Simulation summary

The band of the antisymmetric Ru-C stretch of CH bonded to two C and Ru (mixed with the skeletal bend at CH bonded to two C and Ru; one mode per cell) at the reacting site before the step O-Ru(C5H5)* + H2O → O-Ru(OH)* + CpH (earlier: RuCp2 binds at O-H and loses Cp as CpH) on SiO$_{2}$(101) (α-cristobalite, 4.9 single silanols/nm²) (1.6 nm² cell) was studied in r2SCAN+rVV10 (remark: such values missed their lab check in r2SCAN+rVV10), where its harmonic wavenumber equals 476 cm-1 and its harmonic wavenumber with D in place of H equals 450 cm-1.